2H-tungsten(IV) selenide, complex of O at the Se position and O at the Se position, 2H, exp. lattice constants, q = 0, D$_{3h}$ defect symmetry / RPBE / mean distance from O to 3 W neighbours (for the other of the defect's two O): 2.086 Å / mean distance from O to 3 W neighbours (for one of the defect's two O): 2.086 Å
5-atom Bi cluster supported on H-covered Ru(0001) (one full layer of H, all in fcc hollows), putative global minimum, unreacted with the surface / RPBE (remark: the same calculation in r2SCAN+rVV10 missed its lab check; a larger cell may hold a lower, longer shape) / binding energy per atom against free atoms (positive if bound): 1.94 eV / energy to split into adsorbed clusters of 3 and 2 atoms: -1.23 eV
diamond cubic Si [Fd-3m], interstitial Zn, neutral / PBEsol (partly with r²SCAN force constants) + T-matrix (remark: not checked against measurements; from a small supercell, whose images affect the defect strongly) / lowest resonant phonon-scattering frequency (sharp or broad, from the scattering phase shifts): 2.6 THz
second transition state in the aqueous cleavage of the Si-O bond of Si(OH)2-O in the ring Si(OH)2O(SiH2O)4 (a cluster model of SiO2) by HF with H3PO4, 3 further explicit waters, etchant at 1 mol/L, its parts already together, associative path; at this point: H transfer / ωB97M-V/SMD//B3LYP-D4 / Si-O Wiberg bond order (bond to the leaving group): 0.42 / intrinsic atomic orbital charge on the central Si: 1.93 e / intrinsic atomic orbital charge on the leaving O: -0.91 e
Al(CH3CH(CH2)CH3)2F adsorbed on Al-terminated NiAl(100) / RPBE//rev-vdW-DF2 (remark: the same calculation in rev-vdW-DF2 missed its lab check on binding energies; some starts fell apart, so it may be short-lived) / harmonic free energy of adsorption at 10 Pa (200 °C): 0.45 eV / harmonic free energy of adsorption at 10 Pa (300 °C): 0.75 eV / harmonic free energy of adsorption at 10 Pa (400 °C): 1.05 eV
ZrB2 [P6/mmm], Ag migration by the vacancy mechanism, on Zr's site, paired with a vacancy of Zr / DFT-r2SCAN / Bader charge of Ag (in the lowest state): 0.25 e / magnetic moment of Ag (in the lowest state): 0 μB / relaxation volume (in the lowest state): -2.5 Å³ / shortest Ag-B distance (in the lowest state): 2.38 Å / shortest Ag-Zr distance (in the lowest state): 2.96 Å
a-InGaO (In:Ga = 2:1), O atom (neighbours In at 2.08 Å (which has 6 O), In at 2.11 Å (6 O), In at 2.14 Å (5 O), In at 2.32 Å (6 O)), quenched sample no. 2, free of defects, convolved with a 1 eV broadening function, energies calibrated on the observed peak of ZnO / r²SCAN with half a core hole (remark: not checked against measurements; a learned potential made the glass) / peak cross-section of the O K-edge absorption (1st of 3 peaks): 0.98 Mb / peak cross-section of the O K-edge absorption (2nd of 3 peaks): 0.78 Mb / peak cross-section of the O K-edge absorption (3rd of 3 peaks): 1.09 Mb
amorphous InGaZnO_x (In/Ga/Zn molar ratio 1/1/2), O atom (bonded to 2 In and 2 Zn; 3.96 Å from the defect) at an O vacancy with one H 2.1 Å away (charge -1; as H on metal; the missing O was bonded to 2 Ga and 1 Zn; the metals nearest to the vacant site are Ga at 1.4 Å, Ga at 1.4 Å, Zn at 2.1 Å, In at 3.1 Å and Zn at 3.1 Å) / HSE06 on r²SCAN geometries (remark: such values missed their lab check; a learned potential made the glass; metals trap two of the electrons, and in HSE06 such forms are almost never as stable as charge +1) / quadrupole coupling C_Q of ¹⁷O: -2.14 MHz
monoclinic hafnium dioxide [P2$_{1}$/c, monoclinic], complex of Mg at the Hf position and Ta at the Hf position, charge 0, spin 1/2, about C1 symmetry, nucleus: O with 2 Hf at 1.99 to 2.06 Å and 1 Mg at 2.01 Å, 2.77 Å from the atom with the most spin / DFT-HSE06 (remark: this charge is never the stable one) / isotropic ¹⁷O hyperfine coupling a: -5.24 MHz / axial ¹⁷O hyperfine coupling b (A∥ = a + 2b): -4.18 MHz / quadrupole coupling eQVzz/h of ¹⁷O: 0.73 MHz / field-gradient asymmetry η: 0.19 / net spin on the atom (in its Voronoi cell): 0.022 electrons / net s spin on the atom (in its PAW sphere): 0.001 electrons
near-interfacial V_O defect containing 2 added F atoms, m-HfO$_{2}$(001) on a-SiO$_{2}$, located in the monoclinic-phase HfO$_{2}$, 1.5 Å off interface #1 / DFT-HSE06 (remark: one site in one model; shallow levels aren't counted) / stable charge with the Fermi level at the VBM of monoclinic HfO2: 0.00 e / stable charge with the Fermi level at the CBM of monoclinic HfO2: -1 e
cubic nickel disilicide (NiSi$_{2}$) [Fm$\bar{3}$m, cubic], C interstitial defect, minimum-energy position, 3 Si and 1 Ni around C, diamond as the C reservoir / r²SCAN+rVV10 on rescaled r²SCAN geometries (remark: not checked against measurements) / solution energy (without zero-point energy): 3.50 eV
luzonite Ga3AlAs4 [P-43m], B on Al's site, an ordered alloy, with the pure elements as reservoirs / DFT-HSE06 (remark: not checked against measurements) / formation energy with Fermi level in mid gap: 1.98 eV / most stable charge with Fermi level in mid gap: 0.00 e / formation energy with Fermi level at valence band top (charge 0): 1.98 eV
Zn monomer on W(100) / transition-state theory on PBEsol with r²SCAN+rVV10's prefactor (remark: the same calculation in r2SCAN+rVV10 missed its lab check on barriers) / rate per path of hopping in the easiest direction (25 °C): 0.10 s⁻¹ / rate per path of hopping in the easiest direction (100 °C): 58 s⁻¹ / rate per path of hopping in the easiest direction (250 °C): 78000 s⁻¹ / rate per path of hopping in the easiest direction (400 °C): 4.3e+06 s⁻¹
Nb at the Rh(111)/α-Al$_{2}$O$_{3}$(0001) coincidence interface with Al-terminated α-Al$_{2}$O$_{3}$, solute on the most compressed Rh site, one per 0.75 nm², 3:1 cell match, 30° rotation, Al$_{2}$O$_{3}$ strain -2.2% and -2.2% / DFT-r2SCAN (remark: not checked against measurements; an idealized interface, with no sites tried inside the Al2O3; the cell's two interfaces act on each other across the thin layer; a lower structure may exist; the host has moments that may be an artifact) / segregation energy from a substitutional site in bulk Rh (negative if bound): 0.17 eV
Ga$_{2}$O$_{3}$ in the amorphous phase, O atom (bonded to 3 Ga at 1.86 to 1.97 Å), pristine, quenched model 8 / DFT-r2SCAN (remark: such values missed their lab check; a learned potential made the glass) / quadrupole coupling C_Q of ¹⁷O: 5.74 MHz / field-gradient asymmetry η: 0.66
fluorinated m-HfO$_{2}$($\bar{1}$11) with 18.3 F/nm², reaction HfH* + 3 F* → Hf vacancy + HfHF3(g) at a top Hf atom (originally bonded to 6 F; already out on the surface, 6.3 Å from its lattice site), surface: rebuilt, cell area: 1.31 nm² / r²SCAN+rVV10 (remark: not checked against measurements; the surface has many rebuilt forms, and lower ones may exist; the surface is metastable, as it has a lower form) / desorption energy of the etch product: 2.49 eV
hydroxylated α-Al$_{2}$O$_{3}$(0001) termination with 15.3 μ-OH/nm², Cl atom (in CH3AlClO3; bonded to Al; accepting 2 H bonds from O) of the adsorbed product of the step O-AlMeCl* + O3 → O-AlCl(CH2-OOOH)* (earlier: AlMe2Cl monomer binds at O-H and loses Me as CH4), at a coverage of 0.73/nm² / r²SCAN+rVV10 (remark: the product may have lower forms) / bond length Cl-Al: 2.46 Å / shortest hydrogen-bond length from H to its acceptor (accepted from O): 2.06 Å / height above the adsorbate-free surface's top heavy atom: 2.6 Å
Si$_{2}$N$_{2}$O glass, reaction Si-O + H2S → Si-SH + H-O of one molecule with one Si-O bond, mean value for 3 representative bonds / r²SCAN+rVV10 (remark: barely checked against measurements; a learned potential made the glass; probably about 0.2 eV too low, to judge by coupled cluster on molecules; at some sites the attacked bond doesn't fully break; includes the molecule's move from another atom, where it may react more easily; at some sites a higher saddle may lie on the way) / activation barrier (from the molecule's lowest state beside the bond): 2.27 eV
complex of a Ga vacancy and 3 added H near the a-Al$_{2}$O$_{3}$/a-InGaZnO$_{4}$ interface, distance from interface 1 into the amorphous InGaZnO$_{4}$: 2.2 Å / DFT-HSE06 (remark: one site in one model) / net spin moment (charge state +1): 1 μB / largest Hirshfeld spin of one atom, on O (charge state +1): 0.67 μB
extra H atom at an interstitial site near the amorphous La$_{2}$O$_{3}$/amorphous SiO$_{2}$ interface, d = 1.8 Å from interface 2 into a-La$_{2}$O$_{3}$, bonding: 1 O (q = +1), 3 La (q = -1) / DFT-r2SCAN (remark: one site in one model; shallow levels aren't counted; includes a wider rearrangement of the stack) / stable charge with the Fermi level at the VBM of amorphous La2O3: 1 e / stable charge with the Fermi level at the CBM of amorphous La2O3: -1 e
normal Si–N bond at the polar-face nitrided SiO$_{2}$/4H-SiC interfaces, 1.6 Å into the amorphous SiO2 from interface 1, the Si face, (0001), of 4H-SiC against nitrided SiO2, total charge 0, reaction: Si-N + H2 → Si-H + H-N / DFT-r2SCAN (remark: one path at one site in one model; may include a change elsewhere in the stack; not checked against measurements) / forward barrier: 2.23 eV / reverse barrier: 1.34 eV / reaction energy (final less initial state): 0.89 eV
gas-phase conversion of Sn(CH$_{3}$)$_{3}$(NH$_{2}$) to Sn(CH$_{3}$)$_{2}$(NH$_{2}$)$_{2}$ via protonolysis by NH$_{3}$ with release of CH$_{4}$ / transition-state theory with Eckart tunneling on PW6B95-D3(BJ)//ωB97X-D3(BJ) (remark: the same calculation in ωB97M-V missed its lab check on rates) / log10 of the rate constant in cm³ molecule⁻¹ s⁻¹ (100 °C, high-pressure limit): -36.3 / log10 of the rate constant in cm³ molecule⁻¹ s⁻¹ (200 °C, high-pressure limit): -31.5 / log10 of the rate constant in cm³ molecule⁻¹ s⁻¹ (300 °C, high-pressure limit): -28.3 / log10 of the rate constant in cm³ molecule⁻¹ s⁻¹ (400 °C, high-pressure limit): -26.1
fluorinated wurtzite ZnO (10$\bar{1}$0) surface with an F coverage of 11.9 nm⁻², ligand transfer F* + SiF3Cl → Cl* + SiF4, which hands Cl to a top Zn atom (originally bonded to 4 F and 1 O), simulation cell with a 1.34 nm² cross-section parallel to the surface / RPBE//r²SCAN+rVV10 (remark: not checked against measurements; other bonds change too; the surface is metastable, as it has a lower form) / reaction energy (from the separated reactants to the adsorbed products, before desorption): 0.58 eV
PtSi [Pnma], free-standing 1.68 nm thick (100) film, 24 atomic layers, both faces Si-terminated and cut 0.96 Å above the next Pt layer / PBEsol on rescaled r²SCAN geometries / density of states at the Fermi level: 0.253 states/(eV atom)